Calculated properties

Crystal & Symmetry & System & Functional & Result \\
\hline
Ge3SSeTe & Cm, no. 8 & [010]–[001] shear strain: +4.5% & PBE0@PBE & calculated minimum direct band gap 1.398 eV \\
cubic perovskite CsCaF3 & Pm-3m, no. 221 & [110]–[001] shear strain: +1.12% & PBEsol & lowest zone-centre optic mode frequency (negative when imaginary) 83.08 cm-1; average high-frequency dielectric constant 2.399; direction-averaged n(0) 1.549 \\